Simulation summary

amorphous InGaZnO4 of low density (5.24 g/cm³), Zn atom (bonded to 3 O at 1.86 to 1.93 Å), defect-free, quenched sample 1 / r2SCAN with semicore states (remark: such values missed their lab check; a learned potential made the glass) / C_Q (e²qQ/h) of ⁶⁷Zn: 52.5 MHz
monoclinic HfO2 in P21/c, interstitial H next to interstitial N, charge -1, spin 1/2, about C1 symmetry, nucleus: Hf with 7 O at 2.05 to 2.36 Å and 1 N at 2.32 Å, 2.32 Å from the atom with the most spin / HSE06 (remark: this charge is never the stable one) / spin density integrated over the atom's Voronoi cell: 0.028 electrons / s-projected spin magnetization within the atom's PAW sphere: 0.001 electrons / spin-up minus spin-down p occupation in the atom's PAW sphere: 0.003 electrons / atomic d spin population ρd (PAW sphere): 0.023 electrons
gas-phase reaction RuH2⁻ → RuH + H⁻ / ωB97M-V//ωB97X-D3(BJ) (remark: not checked against measurements) / ΔE of dissociation at 0 K: 2.92 eV
pristine Si(100) in the p(2×2) buckled-dimer reconstruction after an uptake of 13.5 F atoms nm⁻², recoil ejection of SiF3 from the surface, 4.865 eV center-of-mass recoil of SiF3 along the outward normal, with its Si atom 1.24 Å below the highest atom and 1 Si-Si bond to the substrate, cell area 1.18 nm², T = 0 K, one trajectory / r2SCAN molecular dynamics / Δz of SiF3 at 16.03 fs: 0.52 Å / Δz of SiF3 at 35.89 fs: 1.07 Å / Δz of SiF3 at 55.22 fs: 1.52 Å / Δz of SiF3 at 84.64 fs: 2.03 Å / Δz of SiF3 at 130.41 fs: 2.52 Å / Δz of SiF3 at 195.79 fs: 3.02 Å
gas-phase ion-pair formation e⁻ + HfCl2(NEtMe) → HfCl(NEtMe)⁺ (rearranged) + Cl⁻ + e⁻ / PBE0-D3(BJ)//ωB97X-D3(BJ) (remark: not checked against measurements) / thermochemical onset at 0 K: 7.77 eV
cubic Au in Fm-3m, Rh_{Au} / RPBE (remark: the same calculation in PBEsol missed its lab check) / defect relaxation volume: -4.4 Å3 / formation energy sensitivity to equibiaxial tensile strain in the (111) plane, ∂E_form/∂ε: 19 meV/% / formation energy change per unit tensile strain under [100] uniaxial stress: 3 meV/%
fragmentation of gaseous IrOF3⁺ to IrF3⁺ and a neutral O atom / ωB97M-V//ωB97X-D3(BJ) (remark: not checked against measurements; unsure, as CCSD(T) disagrees; includes a large, rough spin-orbit shift; a ground state's spin is unsure) / ΔE of dissociation at 0 K: 3.07 eV
gas-phase dissociative electron attachment e⁻ + YMe2 → YMe + CH3⁻ / ωB97M-V//ωB97X-D3(BJ) (remark: not checked against measurements) / thermochemical onset at 0 K: 2.27 eV
H⁺ release by C2H9N2⁺ in water to form its conjugate base C2H8N2, ligand, in any protonation state: ethylenediamine / ωB97M-V/SMD//B3LYP-D4 with 12 explicit outer waters plus a DLPNO-CCSD(T) correction found without them (remark: the method's mean absolute error on like measurements is 1.0 log units; a structure keeps a stray imaginary mode) / pK_a at 25 °C: 10.6
amorphous In-Ga-Zn-O (In:Ga:Zn = 1:2:1), O atom (bonded to 3 Ga; 2.50 Å from the defect) at an O vacancy (charge +2; the missing O was bonded to 2 Ga and 1 Zn; nearest metals Zn at 2.2 Å, Ga at 2.3 Å, Ga at 2.3 Å, Ga at 3.0 Å and Ga at 3.2 Å) / r2SCAN (remark: such values missed their lab check; a learned potential made the glass) / ¹⁷O quadrupolar coupling constant C_Q: 6.25 MHz / asymmetry ηQ of the quadrupole coupling tensor: 0.30
gas-phase reaction SiMe2(NMe2)2 → SiMe2(NMe2) + NMe2 / a collision-limit estimate on r2SCAN-D4//PBE0-D3(BJ) (remark: not checked against measurements) / log10(k∞,max/s⁻¹) at 200 °C: -19.6 / log10(k∞,max/s⁻¹) at 300 °C: -12.7 / log10(k∞,max/s⁻¹) at 400 °C: -7.8
monoanion [Nb(C6H5O7)(OH)3]⁻ in water solution, octahedral, singlet, ligand bound by 1 alcohol O and 2 carboxyl O, protonated at carboxyl O; ligand, in any protonation state: citrate / ωB97M-V/SMD//B3LYP-D4 with 12 explicit outer waters / total outer-water charge (IAO): -0.15 e
interstitial H in amorphous In-Ga oxide (In:Ga = 2:1), 180-atom sample no. 2 / DD-PBE0 (remark: a learned potential made the glass; the activation energy is too high, to judge by measurements) / long-range migration enthalpy Em from the ground-state site, q = +1: 1.22 eV
V_O near the a-Al2O3/a-InGaZn4O7 interface, 1.4 Å into the amorphous InGaZn4O7 from interface 2, total charge 0, reaction: the O vacancy + H2 → 2 H on its cations / r2SCAN+rVV10 + transition-state theory with a kT/h prefactor (remark: one path at one site in one model; not checked against measurements) / log10 k_−1 (k_−1 in s⁻¹, reverse step, ZPE-corrected) at 125 °C: -1.9 / log10 k_−1 (k_−1 in s⁻¹, reverse step, ZPE-corrected) at 400 °C: 4.4
the aqueous cleavage of the Si-Cl bond of Si(SiH3)3-Cl (a cluster model of silicon after a halogen's etch) by HF, 3 further explicit waters, etchant at 1 mol/L, associative path / LC-ωPBE-D3(BJ)/SMD//B3LYP-D4 (remark: this method missed its lab check) / complexation free energy at 25 °C (reactant complex minus separated reactants): 26.7 kJ/mol / free energy of the Si–F bond-forming transition state TS1 relative to the isolated reactants at 25 °C: 31.3 kJ/mol / ΔGIM relative to the sum of the isolated reactants (adduct intermediate, T = 25 °C): 25.0 kJ/mol / ΔGPC relative to isolated reactants (T = 25 °C): 1.3 kJ/mol
an extra La atom in amorphous Ga2O3, Fermi level at mid-gap / r2SCAN+rVV10 on r2SCAN geometries (remark: not checked against measurements; a learned potential made the glass) / charge state with the lowest formation energy: 3 e
clean W(110), reaction HfCp(OMe)3 → C8H13HfO3* + H* (by C-H scission; HfCp(OMe)3 = (cyclopentadienyl)trimethoxohafnium) at a full inhibitor layer of (dimethylamino)trimethylsilane (bound by SiMe3(NMe2) → SiC5H14N* + ½ H2; 2.0 per nm²), less one molecule per cell,, 1.48 nm² surface unit cell, gas-phase pressure of 10 Pa / transition-state theory on rev-vdW-DF2//r2SCAN+rVV10 (remark: not checked against measurements; with estimated vibrations) / Arrhenius activation energy of the reaction from the adsorbed state at 250 °C: 0.75 eV / decadic logarithm of the rate coefficient in s⁻¹ for reaction out of the adsorbed state at 250 °C: 5.9 / log10 of the reactive uptake coefficient at 250 °C: 0.0
anatase (TiO2), In_{Ti} / r2SCAN (remark: the spin is unsure; this charge state isn't settled) / In local moment for q = 0 (PAW sphere): -0.01 μ_B
orthorhombic Ta3N5 in Cmcm, P_{Ta}, 8f Wyckoff site, 6 N neighbours, mean distance 2.09 Å / r2SCAN (remark: this charge state isn't settled) / P local moment for q = +3 (PAW sphere): -0.01 μ_B
bond scission in adsorbed N2H4 to give 2 NH2* on the Hf/N-terminated surface of HfN(100) / RPBE//rev-vdW-DF2 (remark: the program warned about an electronic state) / Ea from the adsorbed reactant: 0.22 eV / transition-state energy relative to the gas-phase reactant: -0.40 eV
SiMe3(NHSiMe3) adsorbed on bare α-MoO3(010), coverage 0.77 per nm², intact / RPBE-D3//r2SCAN+rVV10 (remark: not checked against measurements; the gap nearly closes, so it's sensitive to the cell and method) / energy of adsorption, negative when adsorption is favorable: -0.55 eV
gaseous Si2H3, name: disilenyl radical / ωB97M-V without VV10//ωB97X-D3(BJ) / total dipole moment: 1.02 D
gas-phase reaction Ti(SiCl3)(NMe2)3 → Ti(NMe2)3 + SiCl3 / a collision-limit estimate on ωB97M-V//PBE0-D3(BJ) (remark: not checked against measurements; unsure, as CCSD(T) disagrees) / log10(k∞,max/s⁻¹) at 200 °C: -11.1 / log10(k∞,max/s⁻¹) at 300 °C: -5.6 / log10(k∞,max/s⁻¹) at 400 °C: -1.8
hexagonal GaN, Mo_{Ga}, charge state +3, free-carrier scattering neglected, defect concentration 1 × 10²⁰ cm⁻³, directionally averaged / HSE06 (partly with r2SCAN force constants) + T-matrix and Boltzmann transport (remark: the same calculation in r2SCAN missed its lab check on dopants that give free carriers; the defect's scattering is probably a little low; from a small supercell, whose images affect the defect strongly) / phonon thermal conductivity at 300 K with defect-induced force-constant changes but no mass difference: 127 W m-1 K-1